Computed values

| formula | theory | remark | result |
|---|---|---|---|
| amorphous Si78B22 oxynitride with 21% N | r²SCAN+rVV10 | a learned potential made the glass; the cells have voids | vibrational specific heat (harmonic, T = 100 K) 0.248 J g⁻¹ K⁻¹; vibrational specific heat (harmonic, T = 150 K) 0.401 J g⁻¹ K⁻¹; vibrational specific heat (harmonic, T = 200 K) 0.535 J g⁻¹ K⁻¹; vibrational specific heat (harmonic, T = 250 K) 0.651 J g⁻¹ K⁻¹; vibrational specific heat (harmonic, T = 300 K) 0.750 J g⁻¹ K⁻¹; vibrational specific heat (harmonic, T = 400 K) 0.903 J g⁻¹ K⁻¹ |
| amorphous Bi2O3-La2O3 (molar ratio 50:50) | r²SCAN+rVV10 | a learned potential made the glass | vibrational specific heat (harmonic, T = 500 K) 0.296 J g⁻¹ K⁻¹; vibrational specific heat (harmonic, T = 600 K) 0.302 J g⁻¹ K⁻¹ |
| amorphous SnO2–MgO–ZnO–WO3 (56 mol% SnO2, 23 mol% MgO, 16 mol% ZnO, 5 mol% WO3) | r²SCAN+rVV10 | a learned potential made the glass | vibrational specific heat (harmonic, T = 500 K) 0.501 J g⁻¹ K⁻¹; vibrational specific heat (harmonic, T = 600 K) 0.517 J g⁻¹ K⁻¹ |
| amorphous SnO2–Al2O3–In2O3 (61.1 mol% SnO2, 24.3 mol% Al2O3, 14.6 mol% In2O3) | r²SCAN+rVV10 | a learned potential made the glass | vibrational specific heat (harmonic, T = 100 K) 0.166 J g⁻¹ K⁻¹; vibrational specific heat (harmonic, T = 150 K) 0.257 J g⁻¹ K⁻¹; vibrational specific heat (harmonic, T = 200 K) 0.331 J g⁻¹ K⁻¹; vibrational specific heat (harmonic, T = 250 K) 0.389 J g⁻¹ K⁻¹; vibrational specific heat (harmonic, T = 300 K) 0.433 J g⁻¹ K⁻¹; vibrational specific heat (harmonic, T = 400 K) 0.490 J g⁻¹ K⁻¹ |
| amorphous SiO2–Al2O3 (69.3 mol% SiO2, 30.7 mol% Al2O3) | r²SCAN+rVV10 | a learned potential made the glass | vibrational specific heat (harmonic, T = 100 K) 0.255 J g⁻¹ K⁻¹; vibrational specific heat (harmonic, T = 150 K) 0.414 J g⁻¹ K⁻¹; vibrational specific heat (harmonic, T = 200 K) 0.551 J g⁻¹ K⁻¹; vibrational specific heat (harmonic, T = 250 K) 0.665 J g⁻¹ K⁻¹; vibrational specific heat (harmonic, T = 300 K) 0.759 J g⁻¹ K⁻¹; vibrational specific heat (harmonic, T = 400 K) 0.899 J g⁻¹ K⁻¹ |
| amorphous Hf0.9Al0.1O1.57N0.26 | r²SCAN+rVV10 | a learned potential made the glass | vibrational specific heat (harmonic, T = 500 K) 0.325 J g⁻¹ K⁻¹; vibrational specific heat (harmonic, T = 600 K) 0.337 J g⁻¹ K⁻¹ |
| amorphous Ge47Te27Se26 (at.%) | r²SCAN+rVV10 | a learned potential made the glass | vibrational specific heat (harmonic, T = 500 K) 0.276 J g⁻¹ K⁻¹; vibrational specific heat (harmonic, T = 600 K) 0.277 J g⁻¹ K⁻¹ |
| amorphous Y2O3 | r²SCAN+rVV10 | a learned potential made the glass | vibrational specific heat (harmonic, T = 500 K) 0.509 J g⁻¹ K⁻¹; vibrational specific heat (harmonic, T = 600 K) 0.522 J g⁻¹ K⁻¹ |